We ran r2SCAN meta-GGA on Mg₃Ag₂Au in P3̄m1, #164 and found that its theoretical band gap with spin-orbit coupling is 0.00 eV.
When Mg₂Ir₃Si in R3̄m, #166 is calculated with r2SCAN meta-GGA, the theoretical band gap with spin-orbit coupling is 0.00 eV.
When MnAu6Zn12 in R-3 is calculated with r2SCAN meta-GGA, the theoretical band gap with spin-orbit coupling is 0.00 eV.
We ran r2SCAN meta-GGA on LaYIrGe₂ in C2/m, #12 and found that its theoretical band gap with spin-orbit coupling is 0.00 eV.